DFT results

hybrid DFT (HSE06) run on rhombohedral CoNiGe4 (R-3m) finished: lowest optical phonon at the zone centre (negative if imaginary) = 78.57 cm⁻¹
DFT (r2SCAN) run on matlockite (PbFCl) finished: lowest optical phonon at the zone centre (negative if imaginary) = 42.84 cm⁻¹
DFT (PBEsol) run on hexagonal Ta4GaInC2 (P-6m2) finished: lowest optical phonon at the zone centre (negative if imaginary) = 58.54 cm⁻¹, resistivity from phonons at 300 K (in the basal plane) = 15.67 μΩ cm, resistivity from phonons at 300 K (along c) = 61.60 μΩ cm, electron-phonon coupling constant λ = 0.363, electrons' mean free path at 300 K = 7.103 nm
hybrid DFT (HSE06) run on rhombohedral La2NiTe (R-3m) finished: lowest optical phonon at the zone centre (negative if imaginary) = 54.18 cm⁻¹
hybrid DFT (HSE06) run on TaVMoRu (F-43m) finished: lowest optical phonon at the zone centre (negative if imaginary) = 185.6 cm⁻¹
MACE-MPA-0+D3(BJ) (machine-learned potential) run on Al8P5Sb3 (Pm), +0.75% biaxial strain in the (010) plane finished: lowest optical phonon at the zone centre (negative if imaginary) = 48.22 cm⁻¹
DFT (r2SCAN) run on rhombohedral Mg3Zn4S7 (R3m) finished: lowest optical phonon at the zone centre (negative if imaginary) = 33.26 cm⁻¹, mean electronic relative permittivity = 4.667, long-wavelength refractive index (mean over directions) = 2.160, birefringence (extraordinary less ordinary index) = -0.037
hybrid DFT (HSE06) run on trigonal Co2Sn3 (P-3m1) finished: lowest optical phonon at the zone centre (negative if imaginary) = 106.4 cm⁻¹